First-principles data

[RPBE//rev-vdW-DF2] decomposition SiI2CH3* → CH3* + SiI2* on MoSi2(110) (tetragonal, Mo/Si-terminated): activation barrier from the adsorbed reactant = 1.86 eV
[rev-vdW-DF2] CH3NCHCCH2* → CH2CCHNCH2* + H* on θ-CuAl2(101) (Al/Cu-terminated) (remark: this method missed its lab check): activation barrier from the adsorbed reactant = 1.31 eV
[rev-vdW-DF2] dissociation of adsorbed CH3CH2OH into adsorbed CH3CH2O and H on O-precovered Ru(0001) (9.8 O atoms per nm²), supercell area of 1.02 nm² (remark: this method missed its lab check on clean surfaces' barriers): activation barrier from the adsorbed reactant = 1.21 eV, reverse activation barrier from the separately adsorbed products = 0.83 eV, energy of the transition state less that on the clean surface, both relative to the gas = 0.16 eV
[optB88-vdW//rev-vdW-DF2] the reaction cyclo[CH(O)CHCH2CH2CHCH]* → cyclo[CH(O)CHCHCH2CHCH]* + H* on Ir(100) (remark: the same calculation in rev-vdW-DF2 missed its lab check): activation barrier from the adsorbed reactant = 0.45 eV
[RPBE//rev-vdW-DF2] N2O* dissociation to N2* and O* on the Mo(110) surface with 2.3 preadsorbed EtCp ligands per nm², supercell area of 1.75 nm² (remark: an adsorbed state may be short-lived; it may split as it lands): activation barrier from the adsorbed reactant = 0.06 eV
[r²SCAN+rVV10//rev-vdW-DF2] decomposition of chemisorbed or physisorbed CH3CH(CH3)C(CH3)CH3 to surface-bound CH3C(CH3)C(CH3)CH3 and H on Al/Ru-terminated RuAl(110) (remark: the same calculation in rev-vdW-DF2 missed its lab check; the slab's lower magnetic state isn't used): activation barrier from the adsorbed reactant = 0.01 eV
[RPBE//rev-vdW-DF2] reaction Si3H8* → SiH3SiHSiH3* + H* on Si-terminated PtSi(011) (axes b < a < c) precovered with 3.8 CH2CHCH2 per nm², supercell area of 1.58 nm² (remark: the reactant is unbound in this method, so this means little): activation barrier from the adsorbed reactant = 2.10 eV
[rev-vdW-DF2] reaction TiCpCl3* → TiCpCl2* + Cl* on Al-terminated Al3Ti(110) precovered with 2.9 CH3CH(CH2)CH3 per nm², supercell area of 1.4 nm² (remark: this method missed its lab check on clean surfaces' barriers; the program warned about an electronic state; the layer rearranges into a higher form than its reference, and a lower one may exist; the search may have missed a lower arrangement of the layer): activation barrier from the adsorbed reactant = 0.46 eV
[rev-vdW-DF2] reaction Zr(MeCp)2(CH3)* → Zr(MeCp)2* + CH3* on Al-terminated D023-ZrAl3(110) (remark: this method missed its lab check): activation barrier from the adsorbed reactant = 0.67 eV
[rev-vdW-DF2] reaction Rh(Me-amd)(CO)2* → Rh(CO)2* + Me-amd* on Rh(111) precovered with 10.2 O per nm², 1.57 nm² cell, Me-amd: N,N'-dimethylacetamidinate (remark: this method missed its lab check on clean surfaces' barriers; DFT didn't follow the whole path): activation barrier from the adsorbed reactant = 1.02 eV, energy of the transition state relative to the gas-phase reactant = -0.77 eV
[optB88-vdW//rev-vdW-DF2] dissociation of adsorbed SiH2I2 into SiHI2* and H* on the Ni/Si-terminated (111) surface of NiSi at an EtCp precoverage of 1.9 nm⁻², supercell area of 1.54 nm² (remark: the same calculation in rev-vdW-DF2 missed its lab check on clean surfaces' barriers; the saddle has no imaginary mode on a rigid slab): activation barrier from the adsorbed reactant = 0.02 eV, reverse activation barrier from the separately adsorbed products = 1.36 eV, energy of the transition state relative to the gas-phase reactant = -0.90 eV
[optB88-vdW//rev-vdW-DF2] CF2C(OH)CHC(CF3)OH* → CF3C(O)CHC(CF2)OH* + H* on η2-CuAl(001) (Al/Cu-terminated, axis convention b < c < a) (remark: the same calculation in rev-vdW-DF2 missed its lab check): activation barrier from the adsorbed reactant = 0.69 eV, energy of the transition state relative to the gas-phase reactant = -1.90 eV
[optB88-vdW//rev-vdW-DF2] elementary step AlH(dmap)* → AlH* + dmap* over the Ni(111) slab, dmap: 1-dimethylamino-2-propoxide (remark: the same calculation in rev-vdW-DF2 missed its lab check; DFT didn't follow the whole path): activation barrier from the adsorbed reactant = 0.40 eV
[r²SCAN+rVV10//rev-vdW-DF2] H2O* dissociation to OH* + H* over Si-precovered, Si-terminated NiSi2(111) (15.6 adatoms/nm²), supercell area of 1.15 nm² (remark: the same calculation in rev-vdW-DF2 missed its lab check on clean surfaces' barriers; the surface itself rearranges): activation barrier from the adsorbed reactant = 0.39 eV, energy of the transition state relative to the gas-phase reactant = 0.19 eV
[optB88-vdW//rev-vdW-DF2] CoH(PF3)4(a) → Co(PF3)4(a) + H(a) on Si-terminated CoSi2(111) predosed to a coverage of 6.1 Co atoms/nm², supercell area of 1.49 nm² (remark: the same calculation in rev-vdW-DF2 missed its lab check on clean surfaces' barriers; an adsorbed state may be short-lived; the barrier may be far too high, as the path may not begin at the reactant's lowest pose; the program warned about an electronic state; only an estimate, as no saddle converged): activation barrier from the adsorbed reactant = 0.44 eV
[rev-vdW-DF2] reaction Ru(CO)4* → Ru(CO)3* + CO* on Ru/Si-terminated CsCl-type RuSi(110) precovered with 5.1 Cl per nm², supercell area of 0.97 nm² (remark: this method missed its lab check on clean surfaces' barriers; the layer rearranges into a higher form than its reference, and a lower one may exist; the barrier may be too high, as the path starts above the reactants' lowest state; the saddle has no imaginary mode on a rigid slab): activation barrier from the adsorbed reactant = 0.73 eV